Simulation summary

According to r2SCAN+rVV10 shifted to the HSE06 gap, monoclinic Cs5I3Br2 in C2/m, no. 12 has an onset of direct absorption at 1 per μm of 5.02 eV, a calculated onset above band gap of 0.06 eV, an onset of direct absorption at 10 per μm of 5.53 eV, a direct absorption at 589 nm of 0.00 per μm and an efficiency of an ideal solar cell 0.5 μm thick by direct absorption of 0.0 %.
At the HSE06 level, trigonal Rb2Ga2Sb2O7 in P-3m1, no. 164 shows a calculated least direct gap of 4.75 eV, a calculated band gap with spin-orbit coupling of 4.55 eV and a calculated least direct gap with spin-orbit coupling of 4.74 eV.
At the r2SCAN+U+rVV10 level, NaVBr4 in P-1 shows an energy above hull of 36 meV/atom and a density of 3.96 g/cm³.
At the r2SCAN+rVV10 level, cubic Rb2CuInCl6 in Fm-3m, no. 225 shows a mean Bader basin volume (Rb) of 27.3 Å³, a mean Bader basin volume (Cu) of 11.5 Å³, a mean Bader basin volume (In) of 13.8 Å³ and a mean Bader basin volume (Cl) of 28.6 Å³.
At the r2SCAN+rVV10 level, monoclinic Na3HoI6 in C2, no. 5 shows an electron mass (at 12° from the normal to the bc plane) of 1.1 m_e, an electron mass (at 12° from c) of 1.5 m_e and an electron mass (along b) of 1.5 m_e.
At the r2SCAN+rVV10 level, RbSn3As3 in Pnma shows an electron mass (along b) of 0.16 m_e, an electron mass (along a) of 0.45 m_e and an electron mass (along c) of 0.84 m_e.
At the r2SCAN+U level, KBaVF6 in P3m1 shows an energy above hull of 0.0 meV/atom and a density of 4.40 g/cm³.
According to r2SCAN, hexagonal Sr3WN3 in P63/m, no. 176 has a calculated band gap with spin-orbit coupling of 0.00 eV.
At the r2SCAN+rVV10 level, triclinic BaAg2RuBr8 in P-1, no. 2 shows an electron mass (at 3° from [110]) of 4.5 m_e, an electron mass (at 2° from [1−10]) of 14 m_e and an electron mass (normal to the ab plane) of 19 m_e.
According to r2SCAN, Hf3ZrSb2P2 in P3m1 has a plasma frequency of 2.53 eV, a rms Fermi velocity of 4.69 ×10⁵ m/s, a resistivity times mean free path of 40.0 ×10⁻¹⁶ Ω m², a lowest plasma frequency of 2.24 eV, a highest plasma frequency of 2.66 eV and a resistivity times mean free path along best axis of 35.8 ×10⁻¹⁶ Ω m².
At the r2SCAN+U level, Li2BiPuO6 in R-3 shows a calculated least direct gap of 1.41 eV and a calculated band gap with spin-orbit coupling of 1.17 eV.
At the r2SCAN level, monoclinic CaP5 in P21/m, no. 11 shows a field gradient Vzz (Ca) of -2.76 ×10²¹ V/m², a field gradient's asymmetry (Ca) of 0.07, a quadrupole coupling size (Ca) of 2.72 MHz and a highest NQR line (Ca) of 0.583 MHz.
At the r2SCAN+rVV10 level, Eu5In2Sb6 in Pbam shows an absorption of a small sphere in water (400 to 700 nm) of 8.2 μm²/μm³ and an absorption of a small sphere in water (700 to 1350 nm) of 3.6 μm²/μm³.
At the r2SCAN+rVV10 level, monoclinic rubidium copper trichloride in C2/c, no. 15 shows a calculated band gap of 0.93 eV.
According to r2SCAN, cubic LaYRh4 in F-43m, no. 216 has an interband ε2 (0.5 eV) of 77, an interband ε2 (0.75 eV) of 71, an interband ε2 (1 eV) of 56, an interband ε2 (1.25 eV) of 54, an interband ε2 (1.5 eV) of 46 and an interband ε2 (2 eV) of 25.
According to r2SCAN, Hf6Rh7Al16 in Fm-3m has a wavelength (dip in reflectance) of 700 nm and a reflectance (dip in reflectance) of 42 %.
At the r2SCAN level, tetragonal CaYRhPd in P4mm, no. 99 shows an interband ε2 (3 eV) of 6.9 and an interband ε2 (5 eV) of 7.5.
According to r2SCAN+rVV10, orthorhombic LaY4Te6 in Cmcm, no. 63 has an electrons per atom (filled shells, La 5d) of 1.9, an electrons per atom (filled shells, La 4f) of 0.2, a band centre from the Fermi level (filled shells, La 4f) of -2.43 eV, an electrons per atom (filled shells, Y 4d) of 2.2, an electrons per atom (filled shells, Te 5s) of 1.7 and a band centre from the Fermi level (filled shells, Te 5s) of -12.35 eV.
According to r2SCAN+rVV10, SrBiSb2 in P4/mmm has a plasma frequency of 7.00 eV, a rms Fermi velocity of 10.7 ×10⁵ m/s, a resistivity times mean free path of 11.4 ×10⁻¹⁶ Ω m², a lowest plasma frequency of 6.59 eV, a highest plasma frequency of 7.20 eV and a resistivity times mean free path along best axis of 10.8 ×10⁻¹⁶ Ω m².
At the r2SCAN+rVV10 level, orthorhombic BaMn2Se3 in Cmcm, no. 63 shows a mean Bader charge (Ba) of 1.45 e, a mean Bader charge (Mn) of 1.10 e and a mean Bader charge (Se) of -1.22 e.
At the r2SCAN+rVV10 level, Ag3As11 in Cm shows a volume of 24.4 Å³/atom.
At the r2SCAN level, orthorhombic BaSrPd2Al4 in Amm2, no. 38 shows an interband ε2 (3 eV) of 8.3 and an interband ε2 (5 eV) of 4.7.
At the r2SCAN level, cubic Pd5AuSe8 in F-43m, no. 216 shows an interband ε2 (0.5 eV) of 36, an interband ε2 (0.75 eV) of 35, an interband ε2 (1 eV) of 34, an interband ε2 (1.25 eV) of 27, an interband ε2 (1.5 eV) of 26 and an interband ε2 (2 eV) of 19.
At the r2SCAN level, Lu3As2Se in P-3m1 shows an absorption of a small sphere in water (400 to 700 nm) of 7.0 μm²/μm³ and an absorption of a small sphere in water (700 to 1350 nm) of 19 μm²/μm³.